DFT results

A (11-20)-oriented surface of Sc2YS3 [P-3m1] (film thickness 5.6 Å) was studied in r2SCAN meta-GGA, where its surface energy equals 1.09 J/m2.